DFT results

compound	symmetry	case	theory	surface formation energy [J/m2]
K$_{2}$CuTaO$_{4}$ (110)	P4/mmm, no. 123	-	DFT (r2SCAN)	0.81
SnTe2	P-3m1	(01-12) surface	r2SCAN+rVV10	0.24
Ta4CN	C2/m	(111) surface	DFT (r2SCAN)	2.30
Cs$_{2}$Si$_{2}$Se$_{5}$	C2/c, #15	(110) surface plane	r2SCAN+rVV10	0.25